Compound & Space group & Method & E$_{form}$ [eV/atom] \\
\hline
Ti$_{2}$FeKF$_{11}$ & C2/m & PBE+U & -3.40 \\